formula, space group, system, functional, remark, result
Al3 Co1 Cu8 Ti4, P4/mmm, -, EAM (force field), doubtful: it relaxed to a cell whose proportions differ from the given one's by over 8%, bulk modulus 86 GPa
As1 Ga2 In2 Sb3, R-3m, -, r2SCAN, -, shear modulus (Hill average) 26.00 GPa; Young's modulus (Hill average) 68.31 GPa; elastic constant C11 96.41 GPa; elastic constant C12 38.47 GPa; elastic constant C13 48.12 GPa; elastic constant C33 87.19 GPa
Au1 Na1 Se1, Cmcm, -, PET-MAD-S 1.6 (machine-learned potential), -, lowest optical phonon at the zone centre (negative if imaginary) 15.06 cm⁻¹
SeO₃ (selenium trioxide), Cmcm, 2 GPa, LDA, doubtful: it relaxed to a cell whose proportions differ from the given one's by over 8%, hole mass (harmonic mean over directions) 1.743 m_e
C1 Hg2, Fm-3m, -, HSE06, -, theoretical band gap 0.0 eV
Ca2 I6 Mn1, P-31m, -, HSE06, -, theoretical band gap 4.1 eV
Pb3Be3S2Se4, Cm, "+1.5% uniaxial strain along [010], other dimensions held", r2SCAN, -, onset of strong absorption (10 per μm) 2.426 eV; reflectance at 589 nm 28.63 %; refractive index at 589 nm 3.280; extinction coefficient at 589 nm 0.254; refractive index at 193 nm 1.770; extinction coefficient at 193 nm 1.912
BiO₂ (bismuth dioxide), P4₂/mnm, starting space group Imma, PBEsol, -, formation energy -1.0 eV per atom